Simulation summary

Task: estimate the ωB97M-V/SMD//B3LYP-D4 result for In-As bond oxidation by H2O2 + H3O⁺ (aqueous, In(OH)2(H2O)-AsH2 cluster as a model for InAs) (3 further explicit waters, etchant at 1 mol/L, its parts already together, multistep oxidation) (remark: this method missed its lab check; probably too high, as this functional overestimates saddles with a long O-O bond; includes the metal's uptake of water; the metal may hold too few waters).
Answer: Gibbs energy of the first transition state relative to the separated reactants (As-O forms, O-O breaks and 2 H transfers, 25 °C) 67.8 kJ/mol